DFT results

We ran r²SCAN ΔSCF on r²SCAN+rVV10 geometries on a C atom (bonded to 3 H and N) of intact adsorbed MeNH2 on hydroxylated m-HfO₂(1̄11) slab with 2.3 singly coordinated and 2.3 bridge-bonded OH groups per nm² of surface (areal coverage of 0.76 per square nanometer) (remark: not checked against measurements) and found that its core-level C 1s binding-energy shift (relative to C bonded to 3 H and N in gaseous MeNH2) is -0.39 eV, its initial-state part of the C 1s shift (relative to C bonded to 3 H and N in gaseous MeNH2) is 0.96 eV and its final-state (screening) part of the C 1s shift (relative to C bonded to 3 H and N in gaseous MeNH2) is -1.35 eV.
We ran LAK on r²SCAN geometries on an O atom (bonded to 3 In and 1 Zn; 2.65 Å from the defect) at two interstitial H from a split H2 (charge 0; as one H on metal and a hydroxyl; the metals nearest to either H are Zn at 1.6 Å, Zn at 2.4 Å, In at 2.5 Å, Zn at 2.6 Å and In at 2.7 Å) in amorphous indium zinc oxide with an atomic In:Zn ratio of 2:1 (remark: such values missed their lab check; a learned potential made the glass) and found that its NQCC C_Q for ¹⁷O is -1.58 MHz.
We ran hybrid DFT (HSE06) on an O atom (bonded to 4 Ga at 1.97 to 2.19 Å; 0.2 Å from the defect's centre; 1.4 Å into the GaN from the interface at the Ga face (0001) of GaN) at an N vacancy (charge 0; spin moment 1 μB; 1.3 Å into the GaN from the interface at the Ga face (0001) of GaN) in a stack of SiO₂ on the polar planes of GaN (remark: one small model of the interface; atoms move off their sites) and found that its ground-state O partial charge from intrinsic atomic orbitals is -0.71 e.
We ran RPBE//r²SCAN+rVV10 on the reaction La-O-H* + GaMe3 → La-O-GaMe2* + CH4 (next cycle's ligand exchange; following O-H* + LaCp3 → O-La(C5H5)2* + CpH and then O-La(C5H5)2* + H2O → O-La(C5H5)(OH)* + CpH and then O-La(C5H5)(OH)* + H2O → O-La(OH)2* + CpH; the grafted La is bonded to two O and two OH of the surface) on α-cristobalite SiO₂(101) with a single-silanol surface concentration of 4.9 × 10¹⁴ cm⁻² (periodic cell with a 1.63 nm² cross section) (remark: r2SCAN+rVV10 missed its lab check on barriers; the starting surface has a lower form) and found that its energy barrier relative to the adsorbed reactants is 1.07 eV, its transition state energy E_TS referenced to the non-interacting reactants is 0.80 eV and its reverse activation energy relative to the adsorbed products is 1.36 eV.
When a Si vacancy with 2 N in place of 2 C beside it near the interface of SiO2 on the polar faces of 4H-SiC (at a depth of 3.2 Å in 4H-SiC, measured from interface 1 between its Si face (0001) and SiO₂) is calculated with hybrid DFT (HSE06) (remark: one site in one model; a broken-symmetry spin state; this method missed its lab check), the thermodynamic transition level ε(0/-1) relative to the 4H-SiC valence band maximum is 1.41 eV.
When Mn on Zn's site in MgZnSe2 (P-4m2) (an ordered alloy, in the growth that favours it most, with chemical potentials relative to the elements of -1.79 eV for Mn and -1.46 eV for Zn) is calculated with r²SCAN+rVV10 with HSE06 band edges (remark: the defect may not keep this charge in a larger cell; not checked against measurements), the defect formation energy at the valence band maximum (q = -1) is 3.97 eV.
When the reaction Sn* + 4 F* + 2 NMe3(g) → Sn vacancy + SnF4(NMe3)2(g) at a top Sn atom (originally bonded to 6 F) on SnF4(001) (1.65 nm² cell) is calculated with r²SCAN+rVV10 (remark: not checked against measurements), the overall reaction energy per removed atom is 1.49 eV.
We ran transition-state theory on r²SCAN+rVV10 on one H2 molecule in hydrogenated silicon-rich silicon nitride (SRN, a-SiN:H, H atomic fraction 13%) represented by Si₅₂N₅₆H₁₆ (at one cell's bottleneck, in a ring of 9 Si and 5 N atoms, centred 1.3 Å from the nearest atom of the undisturbed glass, closest contact H to H 1.91 Å) (remark: not checked against measurements; the glass is a bond-switching model; uncertain by an order of magnitude or more; a real film may be far more permeable) and found that its log_10 of the 25 °C dilute-gas permeability through that cell, expressed in mol s⁻¹ m⁻¹ Pa⁻¹ is -35.4, its log_10 of the 200 °C dilute-gas permeability through that cell, expressed in mol s⁻¹ m⁻¹ Pa⁻¹ is -27.3 and its log_10 of the 400 °C dilute-gas permeability through that cell, expressed in mol s⁻¹ m⁻¹ Pa⁻¹ is -23.2.